Calculated properties

We ran r2SCAN on VCr (space group Pm-3m, No. 221) and found that its cell volume per atom is 12.8 Å^3/atom. We ran r2SCAN+rVV10 on lautite (CuAsS) and found that its magnetic moment is 0.00 μB/atom.